According to r2SCAN+rVV10, Ba1 F1 Te2 Y1 (space group P4/mmm, No. 123) has a hole effective mass m$_{h}$* in the (001) plane of 0.68 m_0 and a hole mass parallel to the c-axis of 0.24 m_0.
According to r2SCAN+rVV10, C$_{15}$H$_{16}$N$_{2}$ (space group P$\bar{1}$) has an effective hole mass 10° away from the [10$\bar{1}$] direction of 1.6 m_0, an effective hole mass 26° away from the [101] direction of 7.9 m_0 and a hole mass 17° off the (010) normal of 11 m_0.